DFT results

Formula & Space group & Method & Remark & E_f [eV/atom] \\
\hline
Nb4Si3GeSe4 & I-42m & rVV10 & - & -0.5 \\
cubic ordered Mg0.75Cd0.25S & P-43m & rSCAN & - & -1.5 \\
tetragonal FeCuZn6 & P4/mmm & SevenNet-0 (machine-learned potential) & not the ground state & 0.0 \\
orthorhombic Zr4CN3 & Pmmm & GGA-PBEsol & - & -1.7 \\
orthorhombic Sc2Cu2Zn & Immm & MS-PBEl & doubtful: it includes the strain energy of another functional's geometry & -0.3 \\
rhombohedral NbCo3Si4 & R3 & RPA@r2SCAN & - & -0.2 \\
hexagonal TaNb5N6 & P-62m & r²SCAN & - & -1.3 \\
orthorhombic Nb2Ru2CN & Imm2 & r²SCAN & - & -0.2 \\